DFT results

When the reaction Rh(C2H4)2(acac)* → Rh(C2H4)2* + acac* on Rh(111) precovered with 11.4 Al per nm² (1.57 nm² cell, acac: acetylacetonate) is calculated with r2SCAN+rVV10//rev-vdW-DF2 (remark: the same calculation in rev-vdW-DF2 missed its lab check on clean surfaces' barriers; the surface itself rearranges; it may split as it lands; the layer has a lower arrangement that the search missed; the search may have missed a lower arrangement of the layer; the slab's lower magnetic state isn't used), the ETS − EIS, with the adsorbed reactant as initial state is 0.66 eV.